Simulation summary

r²SCAN+U+rVV10 predicts that Rb2CrI2Cl2 (Cmce) has a magnetic moment of 0.6 μB/atom.